Simulation summary

ZnS (P3m1) | GGA-PBE | hole mass (harmonic mean over directions): 0.380 m_e [experiment: ZnS (phase not stated): hole mass 0.59 m_e]
Nb2TiO6 (P-3m1) | DFT-LDA | density of states within about 0.2 eV of the Fermi level: 0.724 states/eV per atom | spin polarisation near the Fermi level: 65.44 % | largest spin moment on one atom: 0.524 μB
α-NaFeO2-type SrHfN2 (R-3m) | GGA-PBEsol | bulk modulus: 170 GPa
Sc2InGaO6 (R3) | GGA-PBEsol | computed band gap: 3.69 eV
CdSnSi2O7 (C2), +1.5% biaxial strain in the (001) plane, other dimensions held | GGA-PBE | hole mass (harmonic mean over directions): 2.071 m_e | energy relative to the unstrained cell: 4.994 meV/atom | mean in-plane stress, positive in tension: 4.569 GPa
Sb2TaNbSe8, two-dimensional crystal | GGA-PBE (remark: doubtful: it includes the strain energy of another functional's geometry) | formation energy: -0.50 eV per atom
CuPt-ordered In2PAs (R3m), -0.5% uniaxial strain along [0001] | PBE0 | computed band gap: 1.27 eV
CoCuAl (Fmmm) | GGA-PBEsol | lattice constant a: 4.596 Å | lattice constant b: 7.740 Å | lattice constant c: 8.359 Å | density: 6.677 g/cm³ | mean distance to the nearest neighbour: 2.319 Å
Li2BiAsF12 (P-1) | RPBE | volume: 13.6 Å³ per atom
K2Te3 (Pnma) | HSE06@PBE | computed smallest direct gap: 1.512 eV
Mo2SSe3 (P2/m), +1.5% shear strain between [010] and [001] | r²SCAN+D3(BJ) | energy relative to the unstrained cell: 0.239 meV/atom | shear stress: 0.260 GPa
CoPd (Pmmn), +1.5% biaxial strain in the (010) plane, other dimensions held | GGA-PBEsol | mean distance to the nearest neighbour: 2.513 Å | shortest distance from Co to its first shell of neighbours: 2.496 Å | longest distance from Co to its first shell of neighbours: 2.977 Å